Computed values

The (1 0 0) surface of Au$_2$BaBiSb [P4/nmm] (7.4 Å film) was studied in LDA, where its surface energy equals 0.78 J m⁻².
Within r2SCAN+SOC, the (0001) surface of Ag$_2$Mg$_6$Rh [P$\bar{3}$m1] (8.7 Å film) is found to have a surface energy of 0.96 J m⁻².
Within HSE06, the (3 1 1) surface of Co$_3$Rh [Pm$\bar{3}$m] (4.3 Å film) (remark: doubtful: it includes the strain energy of another functional's geometry) is found to have a surface energy of 2.04 J m⁻².
The (0 1 0) surface of Mo$_3$Si$_4$Zr$_2$ [P2$_1$/c] (10.1 Å film) was studied in r2SCAN+SOC (remark: doubtful: it includes the strain energy of another functional's geometry), where its surface energy equals 2.36 J m⁻².
The (11-20) surface of BaCdOS [P63mc] (10.4 Å film) was studied in PBEsol, where its surface energy equals 0.56 J m⁻².
Within LDA, the (11-20) surface of RuRhCoAl [P3m1] (5.4 Å film) (remark: doubtful: it includes the strain energy of another functional's geometry) is found to have a surface energy of 2.69 J m⁻².
Within PBEsol, the (1 1 0) surface of CoFeNi$_4$Pt$_4$ [P4mm] (7.5 Å film) is found to have a surface energy of 2.44 J m⁻².
Within MACE-MPA-0 (machine-learned potential), the (11$\bar{2}$0) surface of BiC$_2$Sc$_4$Zn [P$\bar{6}$m2] (8.4 Å film) is found to have a surface energy of 1.20 J m⁻².
Within vdW-DF2, the (0 1 0) surface of Hg$_3$S$_2$Se [Cc] (12.7 Å film) (remark: doubtful: it includes the strain energy of another functional's geometry) is found to have a surface energy of 0.30 J m⁻².
The (1 0 0) surface of orthorhombic zinc tin nitride [Pna2$_1$] (8.8 Å film) was studied in PBEsol, where its surface energy equals 1.55 J m⁻².
Within PBEsol, the (100) surface of PtAu4Ag4 [I4/mmm] (8.5 Å film) is found to have a surface energy of 1.27 J m⁻².
The (0 0 1) surface of MoTi$_2$ [I4/mmm] (14.1 Å film) was studied in HSE06 (remark: doubtful: it includes the strain energy of another functional's geometry), where its surface energy equals 1.49 J m⁻².
Within OFR2, the (1 1 0) surface of Ag$_2$Al$_8$Cu$_3$ [Cmmm] (20.5 Å film) (remark: doubtful: it includes the strain energy of another functional's geometry) is found to have a surface energy of 1.10 J m⁻².
The (0 0 1) surface of platinic oxide [Pa$\bar{3}$] (7.4 Å film) was studied in PBEsol, where its surface energy equals 1.58 J m⁻².
Within GAM, the (0 0 1) surface of CsI$_5$Tl$_4$ [Immm] (12.5 Å film) (remark: doubtful: it includes the strain energy of another functional's geometry) is found to have a surface energy of 0.14 J m⁻².
Within PET-OMat-S (machine-learned potential), the (1 1 0) surface of CaS$_2$Y [P4/mmm] (5.5 Å film) is found to have a surface energy of 0.53 J m⁻².
The (1 1 0) surface of RhSc$_2$Zn [Fm$\bar{3}$m] (4.6 Å film) was studied in HSE06 (remark: doubtful: it includes the strain energy of another functional's geometry), where its surface energy equals 1.29 J m⁻².
The (1 0 0) surface of In$_2$PSb [C2] (4.4 Å film) was studied in r²SCAN, where its surface energy equals 0.44 J m⁻².
The (1 1 0) surface of InNi$_2$Zr$_2$ [Cmmm] (11.3 Å film) was studied in PET-OMat-S (machine-learned potential), where its surface energy equals 1.70 J m⁻².
Within r²SCAN, the (1 1 0) surface of Mg$_3$Pd$_4$Ta [P4/mmm] (6.2 Å film) is found to have a surface energy of 1.50 J m⁻².
The (110) surface of GdCu [Pm-3m] (7.3 Å film) was studied in PET-OMat-S (machine-learned potential), where its surface energy equals 0.79 J m⁻².
The (11$\bar{2}$0) surface of CoCuGe$_2$Hf$_2$ [P3m1] (4.1 Å film) was studied in PET-OMat-S (machine-learned potential), where its surface energy equals 1.62 J m⁻².
The (110) surface of Sc4NiCu3 [P4/mmm] (4.5 Å film) was studied in HSE06 (remark: doubtful: it includes the strain energy of another functional's geometry), where its surface energy equals 1.29 J m⁻².
Within PET-OMat-S (machine-learned potential), the (1 0 0) surface of Ca$_2$MgNi$_2$ [Immm] (8.3 Å film) is found to have a surface energy of 0.84 J m⁻².